loss of one H atom from adsorbed Hf(NH2)F4 to the Hf/N-terminated HfN(100) surface, leaving Hf(NH)F4* and H* by RPBE//rev-vdW-DF2 -> reaction barrier measured from the adsorbed reactant 1.37 eV
reaction MoH2Cp2* → MoHCp2* + H* on Mo(110) precovered with 10.3 CO per nm², 1.75 nm² surface supercell by rev-vdW-DF2 (remark: this method missed its lab check on clean surfaces' barriers; an adsorbate's ring lies on the surface, and has nearly left its metal; an adsorbed state may be short-lived) -> reaction barrier measured from the adsorbed reactant 0.81 eV
C2H6(ads) → C2H5(ads) + H(ads) on Al-terminated NiAl(100) by r²SCAN+rVV10//rev-vdW-DF2 (remark: the same calculation in rev-vdW-DF2 missed its lab check) -> reaction barrier measured from the adsorbed reactant 0.90 eV, E_TS − E(gas-phase reactant) 0.72 eV
the reaction SiH2Cl2* → SiH2Cl* + Cl* on Si-terminated Mo3Si(110) precovered with 7.4 Br per nm², 1.35 nm² cell by r²SCAN+rVV10//rev-vdW-DF2 (remark: the same calculation in rev-vdW-DF2 missed its lab check on clean surfaces' barriers) -> reaction barrier measured from the adsorbed reactant 2.36 eV, activation barrier for the back reaction starting from separately adsorbed products 1.11 eV, E_TS − E(gas-phase reactant) 2.02 eV
reaction Al(acac)Cl2* → Al(acac)Cl* + Cl* on Al/Cu-terminated η2-CuAl(001) (axes b < c < a), acac: acetylacetonate by optB88-vdW//rev-vdW-DF2 (remark: the same calculation in rev-vdW-DF2 missed its lab check; the saddle has no imaginary mode on a rigid slab) -> reaction barrier measured from the adsorbed reactant 0.01 eV, E_TS − E(gas-phase reactant) -2.59 eV
the reaction AlH3(N(CH3)3)* → AlH3* + N(CH3)3* on Al-terminated Al3Ti(110) precovered with 10.0 Cl per nm², 1.4 nm² cell by optB88-vdW//rev-vdW-DF2 (remark: the same calculation in rev-vdW-DF2 missed its lab check on clean surfaces' barriers; the surface itself rearranges; an adsorbed state may be short-lived; it may split as it lands; the layer has a lower arrangement that the search missed; the barrier may be too high, as the path starts above the reactants' lowest state; the saddle has no imaginary mode on a rigid slab; the layer rearranges into a higher form than its reference, and a lower one may exist; may include a further rebuilding of the surface) -> reaction barrier measured from the adsorbed reactant 1.98 eV
the reaction Si3H8* → SiH3SiH2* + SiH3* on Si-terminated C54-TiSi2(111) precovered with 15.4 F per nm², 1.36 nm² cell by r²SCAN+rVV10//rev-vdW-DF2 (remark: the same calculation in rev-vdW-DF2 missed its lab check on clean surfaces' barriers; the surface itself rearranges; the layer rearranges into a lower form than its reference; an adsorbed state may be short-lived; it may split as it lands; the layer has a lower arrangement that the search missed; counts from the reactant's rearranged layer; the top may be too high, as its layer is in a higher form than the reactant's; may include a further rebuilding of the surface; only an estimate, as no saddle converged) -> reaction barrier measured from the adsorbed reactant 2.72 eV
reaction H2O* → OH* + H* on Si-terminated IrSi(011) (axes b < a < c) precovered with 5.1 OH per nm², 1.57 nm² surface supercell by RPBE//rev-vdW-DF2 -> reaction barrier measured from the adsorbed reactant 1.14 eV, E_TS − E(gas-phase reactant) 0.95 eV
the reaction N2H4* → 2 NH2* on Ir(111) precovered with 7.8 F per nm², 1.03 nm² cell by rev-vdW-DF2 (remark: this method missed its lab check on clean surfaces' barriers) -> reaction barrier measured from the adsorbed reactant 0.78 eV, activation barrier for the back reaction starting from separately adsorbed products 0.90 eV, E_TS(covered) − E_TS(clean), both relative to the gas phase -1.61 eV
reaction Ni(dmap)2* → Ni(dmap)* + dmap* on Ni/Si-terminated NiSi(010) (axes b < a < c), dmap: 1-dimethylamino-2-propoxide by optB88-vdW//rev-vdW-DF2 (remark: the same calculation in rev-vdW-DF2 missed its lab check) -> reaction barrier measured from the adsorbed reactant 0.05 eV, E_TS − E(gas-phase reactant) -3.76 eV
reaction CoCp(CO)2* → Co(CO)2* + (Cp)* on Co/Si-terminated CoSi(100) precovered with 14.1 Si per nm², 1.56 nm² surface supercell by RPBE//rev-vdW-DF2 (remark: the surface itself rearranges; the barrier may be too high, as the path starts above the reactants' lowest state; DFT didn't follow the whole path; the reactant is unbound in this method, so this means little) -> reaction barrier measured from the adsorbed reactant 0.16 eV
SiCl2CH2CHCH2* → CH2CHCH2* + SiCl2* on Co/Si-terminated CoSi2(110) by optB88-vdW//rev-vdW-DF2 (remark: the same calculation in rev-vdW-DF2 missed its lab check) -> reaction barrier measured from the adsorbed reactant 1.20 eV
the reaction Rh(acac)(CO)* → Rh(acac)* + CO* on Rh(100), acac: acetylacetonate by r²SCAN+rVV10//rev-vdW-DF2 (remark: the same calculation in rev-vdW-DF2 missed its lab check) -> reaction barrier measured from the adsorbed reactant 0.44 eV
the reaction SiH4* → SiH3* + H* on Si-terminated tetragonal WSi2(112) precovered with 8.0 Cl per nm², 1.24 nm² cell by optB88-vdW//rev-vdW-DF2 (remark: the same calculation in rev-vdW-DF2 missed its lab check on clean surfaces' barriers; the surface itself rearranges; the layer rearranges into a lower form than its reference; the layer has a lower arrangement that the search missed; counts from the reactant's rearranged layer; may include a further rebuilding of the surface) -> reaction barrier measured from the adsorbed reactant 1.79 eV
surface step SiH3CH3* → SiH2CH3* + H* on the Ni termination of δ-Ni2Si(100) (cell axes b < a < c) covered beforehand with 7.6 CH3 per nm², 1.05 nm² surface supercell by rev-vdW-DF2 (remark: this method missed its lab check on clean surfaces' barriers; the layer rearranges into a higher form than its reference, and a lower one may exist; the search may have missed a lower arrangement of the layer; getting through the layer probably has a higher barrier) -> reaction barrier measured from the adsorbed reactant 0.51 eV, E_TS − E(gas-phase reactant) 0.27 eV
CH2* dissociation to CH* and H* on the Al/Rh-terminated RhAl(110) surface at a preadsorbed Al(CH3) coverage of 5.9 nm⁻², 1.01 nm² surface supercell by optB88-vdW//rev-vdW-DF2 (remark: the same calculation in rev-vdW-DF2 missed its lab check on clean surfaces' barriers; the surface itself rearranges; only an estimate, as no saddle converged) -> reaction barrier measured from the adsorbed reactant 1.41 eV, E_TS(covered) − E_TS(clean), both relative to the gas phase 1.47 eV